Compound; Symmetry; Case; Theory; Remark; Result
Mg3La3Pt2Ni; P-62m; -; OFR2; -; density of states within about 0.2 eV of the Fermi energy 0.791 states/eV per atom
Sr2CoPd3Ga4; P-4m2; -; GGA-PBEsol; -; "density of states within about 0.2 eV of the Fermi energy 0.562 states/eV per atom; largest single-site spin moment (m_max) 0.000 μB"
GeSi7C2; R3m; -; GFN1-xTB (tight binding); -; density of states within about 0.2 eV of the Fermi energy 0.079 states/eV per atom
S (sulphur); I4/mmm; -; r2SCAN+D3(BJ); -; "density of states within about 0.2 eV of the Fermi energy 0.309 states/eV per atom; avg. Fermi velocity vF 9.292 10⁵ m/s"
NiAu2In3; P3m1; -; WC; -; density of states within about 0.2 eV of the Fermi energy 0.403 states/eV per atom
In2Ge; Fm-3m; -; GGA-PBEsol; doubtful; density of states within about 0.2 eV of the Fermi energy 0.235 states/eV per atom
2H-NbS2; P63/mmc; -; LDA+SOC; -; density of states within about 0.2 eV of the Fermi energy 0.908 states/eV per atom
HfNiGe; P4/nmm; -; MS-PBEl; -; density of states within about 0.2 eV of the Fermi energy 0.449 states/eV per atom
La2Mo2C3; C2/m; +1.5% (100) biaxial strain; r2SCAN meta-GGA; doubtful: the average over energy may be far from the value at the Fermi level itself, and can even change the other way; density of states within about 0.2 eV of the Fermi energy 0.390 states/eV per atom
Sr4In2Ge2BiAs; Pm; -; GGA-PBEsol; -; density of states within about 0.2 eV of the Fermi energy 0.117 states/eV per atom
Sr2Pt3AuGa4; P-4m2; -; mBEEF; -; density of states within about 0.2 eV of the Fermi energy 0.456 states/eV per atom
Ru2RhNi2Ga5; R-3m; -; GGA-PBEsol; -; density of states within about 0.2 eV of the Fermi energy 0.420 states/eV per atom
LiSmPd2P2; P-3m1; [1-100] axis strained uniaxially by +2.4%; BEEF-vdW; -; "density of states within about 0.2 eV of the Fermi energy 1.461 states/eV per atom; spin polarisation of the electronic states near the Fermi level 66.36 %; largest single-site spin moment (m_max) 5.371 μB"
In2ZnSiO4; C2/m; (001) plane strained biaxially by +4.5%, remaining dimensions unchanged; r2SCAN meta-GGA; -; "density of states within about 0.2 eV of the Fermi energy 0.044 states/eV per atom; elastic strain energy 52.39 meV per atom; average in-plane normal stress (+ tensile, − compressive) 13.73 GPa"
UPdSn; P6/mmm; -; LDA+SOC; -; density of states within about 0.2 eV of the Fermi energy 2.024 states/eV per atom
Fe4IrCoGe2; P-4m2; -; r2SCAN meta-GGA; -; "density of states within about 0.2 eV of the Fermi energy 0.591 states/eV per atom; spin polarisation of the electronic states near the Fermi level -30.72 %; largest single-site spin moment (m_max) 2.936 μB"
Co4Rh; I4/m; 16 GPa; r2SCAN meta-GGA; -; "density of states within about 0.2 eV of the Fermi energy 0.840 states/eV per atom; spin polarisation of the electronic states near the Fermi level -68.17 %; largest single-site spin moment (m_max) 1.916 μB"
PtIrGeSi; Pm; (010) plane strained biaxially by +1.5%, remaining dimensions unchanged; rev-vdW-DF2; -; "density of states within about 0.2 eV of the Fermi energy 0.171 states/eV per atom; elastic strain energy 8.650 meV per atom; average in-plane normal stress (+ tensile, − compressive) 5.664 GPa"
Cr2NiSn3; Cmmm; -; BEEF-vdW; -; "density of states within about 0.2 eV of the Fermi energy 0.587 states/eV per atom; largest single-site spin moment (m_max) 2.792 μB"
NaOsOBr4; C2/m; -; DFT-LDA; doubtful: the average over energy may be far from the value at the Fermi level itself, and can even change the other way; density of states within about 0.2 eV of the Fermi energy 0.856 states/eV per atom
Mn2Ir2Co2GaSi; P-4m2; (001) plane strained biaxially by +1.5%, remaining dimensions unchanged; GGA-PBEsol; -; "density of states within about 0.2 eV of the Fermi energy 0.381 states/eV per atom; spin polarisation of the electronic states near the Fermi level 92.62 %; largest single-site spin moment (m_max) 3.310 μB; elastic strain energy 8.635 meV per atom; average in-plane normal stress (+ tensile, − compressive) 7.216 GPa"
delta-tungsten mononitride; P-6m2; -; TPSS; -; "density of states within about 0.2 eV of the Fermi energy 0.513 states/eV per atom; avg. Fermi velocity vF 7.080 10⁵ m/s"
Nb3Mo2Cu2; R3m; 1.5 GPa; GGA-PBEsol; doubtful: the average over energy may be far from the value at the Fermi level itself, and can even change the other way; density of states within about 0.2 eV of the Fermi energy 1.117 states/eV per atom
RuB; Immm; -; WC; -; "density of states within about 0.2 eV of the Fermi energy 0.306 states/eV per atom; avg. Fermi velocity vF 6.212 10⁵ m/s"
BaLaFe2O5; P4/mmm; FM state; r2SCAN meta-GGA; -; "density of states within about 0.2 eV of the Fermi energy 0.286 states/eV per atom; spin polarisation of the electronic states near the Fermi level -68.75 %; largest single-site spin moment (m_max) 3.691 μB"
Zr2CoN2; I4/mmm; -; GGA-PBEsol; -; density of states within about 0.2 eV of the Fermi energy 0.385 states/eV per atom
Fe5PtCoNi3; P4mm; -1.6% (001) biaxial strain; MGGAC; -; "density of states within about 0.2 eV of the Fermi energy 0.666 states/eV per atom; spin polarisation of the electronic states near the Fermi level -60.04 %; largest single-site spin moment (m_max) 2.979 μB"
CoNiFe6; Cmmm; -; r2SCAN meta-GGA; -; "density of states within about 0.2 eV of the Fermi energy 0.594 states/eV per atom; spin polarisation of the electronic states near the Fermi level -56.27 %; largest single-site spin moment (m_max) 2.841 μB"
InGaNSb; P3m1; 12 GPa; r2SCAN meta-GGA; -; density of states within about 0.2 eV of the Fermi energy 0.261 states/eV per atom
Al4NAs3; Amm2; 2 GPa; GGA-PBEsol; -; density of states within about 0.2 eV of the Fermi energy 0.134 states/eV per atom
PbGe3Se6; Pm; +6.75% [100]/[010] shear strain; DFT-LDA; -; density of states within about 0.2 eV of the Fermi energy 0.336 states/eV per atom
PbMgSe2; P4/mmm; -; HSE06 hybrid DFT; -; density of states within about 0.2 eV of the Fermi energy 0.187 states/eV per atom